With HSE, we obtain for W at an interstitial site (W_i) in cristobalite-like GeSe2 in I-42d (remark: a lower state may be missing; this method missed its lab check on levels) an emission linewidth at 300 K for electron capture by the +2 charge state of 0.25 eV.